Computed values

We ran PET-MAD-S 1.6 (machine-learned potential) on FrK₂AgAu₂Bi₂ in C2/m and found that its mean atomic volume is 35 A^3/atom.

We ran PET-OMat-S (machine-learned potential) on Pd5S in P-1 and found that its mean atomic volume is 15 A^3/atom.

We ran HISS+SOC on Sn₂GeTe₂Se₂ in C2/m and found that its mean atomic volume is 28 A^3/atom.

When Ni₂Pd₄AgBi in P4/mmm is calculated with HSE06, the mean atomic volume is 16 A^3/atom.